{"formula": "SiO2 on Si(001) (model 2)", "case": "added F atom (bonded to 1 Si at 1.61 Å; 0.3 Å into the Si from the interface) at an O vacancy with added 2 F (charge 0; 0.4 Å into the amorphous SiO2 from the interface) in a stack", "xc": "HSE06", "remark": "one small model of the interface", "intrinsic-atomic-orbital (IAO) charge of F (ground state) [e]": -0.53}
{"formula": "Si4O5N2 film on the Si(001) substrate", "case": "added F atom (bonded to 1 Si at 1.58 Å; 2.9 Å into the amorphous Si4O5N2 from the interface) at a Si dangling bond (backed by two N and one O) with added F (charge 0; 2.4 Å into the amorphous Si4O5N2 from the interface) in a stack", "xc": "HSE06", "remark": "one small model of the interface", "intrinsic-atomic-orbital (IAO) charge of F (ground state) [e]": -0.53}
{"formula": "SiO2 layer on the 4H-SiC(11-20) surface", "case": "added F atom (bonded to 1 Si at 1.59 Å; 0.5 Å into the amorphous SiO2 from the interface) at a Si dangling bond (backed by three C) with added F (charge 0; 0.2 Å into the 4H-SiC from the interface) in a stack", "xc": "HSE06", "remark": "one small model of the interface", "intrinsic-atomic-orbital (IAO) charge of F (ground state) [e]": -0.52}
{"formula": "a-HfO2-coated a-InGa3Zn2O8", "case": "added F atom (bonded to 1 Ga at 1.92 Å, 1 Zn at 1.96 Å and 1 Hf at 2.60 Å; 0.8 Å into the amorphous InGa3Zn2O8 from the interface) at an O vacancy with added F (charge +1; 0.8 Å into the amorphous InGa3Zn2O8 from the interface) in a stack", "xc": "HSE06", "remark": "one small model of the interface; includes a wider rearrangement of the stack", "intrinsic-atomic-orbital (IAO) charge of F (ground state) [e]": -0.59}
{"formula": "model 2 of the amorphous SiO2/amorphous InGaZnO4 heterostructure", "case": "added F atom (bonded to 1 Zn at 1.96 Å and 1 Ga at 2.07 Å with an angle of 107°; 2.2 Å into the amorphous InGaZnO4 from the interface) at an O vacancy with added 2 F (charge 0; 1.5 Å into the amorphous InGaZnO4 from the interface) in a stack", "xc": "HSE06", "remark": "one small model of the interface; includes a wider rearrangement of the stack", "intrinsic-atomic-orbital (IAO) charge of F (ground state) [e]": -0.62}